First-principles data

Formula & Symmetry & Case & Functional & Remark & Result \\
\hline
amorphous SiO$_2$ surface with an OH density of 4.1 nm⁻² & - & Mo(CO)6 adsorbed on a full inhibitor layer of trimethoxy(propyl)silane (bound by Si(nPr)(OMe)3 + H* → SiC5H13O2* + CH4O; 2.8 per nm²), less one molecule per cell,, A = 1.45 nm², P = 10 Pa & transition-state theory on optB88-vdW//r²SCAN+rVV10 & not checked against measurements; one patch of a glass that a learned potential made; the slab has a lower form; with estimated vibrations & log10 of the equilibrium fractional coverage by the intact molecule at 250 °C, ignoring reactions -4.4 \\
β-trisilicon tetranitride & P6$_3$/m & substitutional magnesium impurity at the silicon site (MgSi), charge -1, spin 1/2, about Cs symmetry, nucleus: N with 2 Si at 1.74 Å and 1 Mg at 2.01 Å, with the most spin & r²SCAN on HSE06 geometries & in a test radical the isotropic part was over 25% off the all-electron value & isotropic part of the nitrogen-14 hyperfine tensor 42.7 MHz; ¹⁴N anisotropic hyperfine constant b (A∥ = a + 2b) 33.9 MHz \\
wurtzite GaN alloyed with Sc at 16.7% of the cation sites & - & Ga$_{40}$Sc$_8$N$_{48}$ SQS (one configuration), (0001) film strained biaxially by -3%, homogeneous +P to -P or reverse switching through the layered hexagonal structure & r²SCAN+rVV10 & not checked against measurements & ferroelectric switching barrier 605.1 meV per formula unit; energy offset of the reversed-polarization state from the starting state, without dopant migration 0.7 meV per formula unit \\
diamond cubic Si & Fd-3m & vacancy of Si next to interstitial O, charge +1, spin 1/2, about C2v symmetry, nucleus: Si with 3 Si at 2.32 to 2.33 Å, with the most spin, mean of 2 alike & r²SCAN on HSE06 geometries & - & Voronoi atomic spin population ρ 0.344 electrons \\
amorphous-phase InGaZnO$_4$ & - & Zn atom (bonded to 4 O; 3.77 Å from the defect) at an O vacancy holding one H (charge -1; as H on metal; the missing O was bonded to 1 In, 1 Ga and 1 Zn; nearest metals Ga at 1.8 Å, Zn at 2.1 Å, In at 2.6 Å, Zn at 2.7 Å and Zn at 3.3 Å) & r2SCAN & such values missed their lab check; a learned potential made the glass; it may ionize in a larger cell; metals trap two of the electrons, and in HSE06 such forms are almost never as stable as charge +1; includes a lasting rearrangement of the glass; the sign means little, as η is near 1 & electric quadrupole interaction constant C_Q(⁶⁷Zn) -15.9 MHz; EFG tensor asymmetry 0.98 \\
C15 Ni$_2$La & Fd$\bar{3}$m & geometry optimized at the r²SCAN level & r²SCAN + SOC & - & v$_F$ (Fermi-surface average) 4.25 ×10⁵ m/s \\
gas-phase reaction MoO2Br2 + SiF(OH)(OSiH3)2 → MoO2(OSiF(OSiH3)2)Br + HBr & - & second reactant: a molecular model of a silanol beside a fluoride; surface modeled: silica & ωB97X-D3(BJ) & - & Mo-O bond length in the first product (bond formed by the reaction) 1.85 Å; MBO(Mo–O) for the new bond in the first product 0.87; Hirshfeld atomic charge of molybdenum in product 1 0.93 e; length of the new hydrogen–bromine bond in the second reaction product 1.42 Å; MBO of the newly formed H–Br bond in product 2 0.99 \\
amorphous GaZnO_x (Ga/Zn = 1/2) & - & Zn atom (neighbours O at 1.95, 1.98, 2.01 and 2.06 Å; H at 1.81 Å; nearest metal Ga at 2.89 Å; 1.81 Å from the defect) at interstitial H (charge 0; as H on metal; nearest metals Zn at 1.8 Å, Zn at 2.3 Å, Zn at 2.4 Å, Ga at 2.7 Å and Ga at 2.8 Å) & r2SCAN & a learned potential made the glass; the structure isn't a minimum in HSE06; the isotropic part lacks core polarization; this form is never the stable one in HSE06 & a$_{iso}$(⁶⁷Zn) -27.9 MHz; smallest-magnitude principal value of the ⁶⁷Zn hyperfine tensor -15.2 MHz; principal ⁶⁷Zn hyperfine coupling constant of intermediate magnitude -29.8 MHz; principal ⁶⁷Zn HFCC (largest in magnitude) -38.7 MHz \\
amorphous HfO$_2$ surface with an OH density of 6.7 nm⁻² & - & reaction C2H5O* + H2O → EtOH + OH* at a full inhibitor layer of ethanol (bound by EtOH + OH* → C2H5O* + H2O; 5.9 per nm²), A = 1.19 nm², P = 10 Pa & transition-state theory on HSE06-D3(BJ)//r²SCAN+rVV10 & r2SCAN+rVV10 missed its lab check on layers' densities and losses; one patch of a glass that a learned potential made; the reference surface relaxed to a lower form & common logarithm of the net per-site reaction rate in s⁻¹ at 150 °C, competition from other reactions ignored 3.4; common logarithm of the net per-site reaction rate in s⁻¹ at 250 °C, competition from other reactions ignored 3.2; common logarithm of the net per-site reaction rate in s⁻¹ at 350 °C, competition from other reactions ignored 2.9; common logarithm of the net per-site reaction rate in s⁻¹ at 450 °C, competition from other reactions ignored 2.6 \\
cobalt disilicide (CoSi$_2$) & Fm$\bar{3}$m & freestanding 0.71-nm-thick (100)-oriented thin film, 5 atomic layers, Si-terminated on both sides, ordered N adlayer of 7.1 atoms/nm² on the top surface, T = 300 K, transport along [011] & r2SCAN & not checked against measurements & Sharvin conductance per unit width 4.66 G₀/nm; conductance per unit cross-section in the ballistic limit 0.510 ×10¹⁵ S/m²; ballistic conductance per unit area normalised by its bulk value 0.638; conductivity relative to bulk at the same constant relaxation time 0.505; ballistic conductance relative to the clean film along the same crystal direction 0.650 \\
cyclo[C(CCH)CHCHCHCHCH] adsorbed on Mo(110) precovered with 10.7 O per nm² & - & surface cell area 1.12 nm² & rev-vdW-DF2 & this method missed its lab check on clean surfaces; the layer rearranges into a higher form than its reference, and a lower one may exist; the layer has a lower arrangement that the search missed & binding energy to the surface (negative if bound) -3.67 eV; adsorption energy relative to that on the clean surface (positive = destabilized) 1.92 eV \\
Mo(C$_6$H$_6$)$_2$ adsorbed on the hydroxylated anatase TiO$_2$ (001) surface (4.7 terminal OH nm⁻²) & - & intact molecule, surface coverage 0.78 nm^-2 & r²SCAN+rVV10 & not checked against measurements; the gap nearly closes, so it's sensitive to the cell and method; the real surface's reconstruction is left out & ΔE$_{ads}$ (negative means binding) -1.26 eV \\
the gas-phase dissociation MoBr2(CO)4⁺ → MoBr2(CO)3 + CO⁺ & - & - & ωB97M-V//ωB97X-D3(BJ) & not checked against measurements; a ground state's spin is unsure & E$_{diss}$ at 0 K 7.40 eV \\
AlPd(110) surface & P2$_1$3 & outer planes as cut: Pd/AlPd/Al/Al at depths of 0.0/0.7/1.4/1.8 Å & RPBE//rev-vdW-DF2 & not checked against measurements & vacuum work function 4.40 eV \\
hafnium(III) nitride (HfN) & Fm$\bar{3}$m & silver diffusion by exchange with a vacancy, substituting for N, as a complex with a vacant N site & r2SCAN & not checked against measurements; activation energies built on it missed their lab check & 3D migration barrier 3.26 eV; highest transition-state energy among the impurity hops, referenced to the ground-state impurity–vacancy complex 3.00 eV \\
H-covered Ni(111) at a coverage of 9.6 H atoms/nm², starting from the clean surface & - & 0.62 nm² surface cell & r²SCAN+rVV10 & its electronic state is in doubt & mean net atomic charge (Bader) before modification, surface Ni that gains 2 added H neighbors -0.04 e; ⟨q$_{Bader}$⟩ after modification, surface Ni coordinated by 2 added H 0.12 e; mean Ni–Ni back-bond length before modification, for back bonds that stay intact, surface Ni bonded to 2 of the added H 2.446 Å; mean bond distance from surface Ni carrying 2 added H to its back-bonded Ni neighbors, intact bonds, after modification 2.457 Å \\
Cu$_{0.5}$Pd$_{0.5}$ (fcc, random solid solution) & - & - & r2SCAN & - & average Bader charge on Cu 0.18 e; average Bader charge on Pd -0.18 e \\
reaction Al(CH3CH(CH2)CH3)2(CH3CH(CH3)O)* → Al(CH3CH(CH2)CH3)(CH3CH(CH3)O)* + CH3CH(CH2)CH3* on Al-terminated Al3Ti(110) & - & - & r²SCAN+rVV10//rev-vdW-DF2 & the same calculation in rev-vdW-DF2 missed its lab check; no saddle, as the path falls straight to the products; the top lies below the separated reactants or products & ΔE$_{max}$ of the proposed path vs. adsorbed reactant -0.08 eV; peak energy of the proposed reaction pathway with respect to the gaseous reactant -2.16 eV \\
SiH adsorbed on Rh(211) precovered with 20.6 Si per nm² & - & 1.07 nm² cell & rev-vdW-DF2 & the surface itself rearranges; the layer rearranges into a lower form than its reference; the layer has a lower arrangement that the search missed & net Bader charge of the adsorbate -0.01 e; ΔΦ (after minus before adsorption) -0.10 eV; maximum harmonic vibrational wavenumber of the adsorbate 2100 1/cm \\
AgRbF$_3$ & I4/mcm & geometry optimized at the r²SCAN level & r2SCAN & - & v$_F$ (Fermi-surface average) 4.52 ×10⁵ m/s \\
gaseous MoBr2(CO)⁻ & - & quartet, anion of: dibromo(carbonyl)molybdenum & PBE0-D3(BJ)//ωB97X-D3(BJ) & the doublet is spin-contaminated, so the true gap may differ much & electronic spin-state splitting E$_{doublet}$ − E$_{quartet}$ 0.25 eV \\
rhodium monosilicide (RhSi) & Pnma & silicon-on-rhodium antisite defect (SiRh) & r²SCAN + dilute-defect thermodynamics & not checked against measurements & effective E$_f$ of the defect in stoichiometric material at low T 2.91 eV \\
α-AlF$_3$(01$\bar{1}$2) with an added AlF$_3$ monomer & - & reaction Al* + 3 F* + 3 H2(g) → AlH3(g) + 3 HF(g) at the added Al atom (originally bonded to 5 F), 1.92 nm² surface cell & HSE06-D3(BJ)//r²SCAN+rVV10 & r2SCAN+rVV10 missed its lab check on which materials etch & overall reaction energy per atom removed 8.01 eV \\
Te–Re pair (neutral atoms, isolated) & - & lowest state found, head-on (180° c.m. scattering), c.m. energies & scalar-relativistic LDA & not checked against measurements & r$_{min}$(E = 1000 eV) 0.750 Å; r$_{min}$(E = 3000 eV) 0.553 Å \\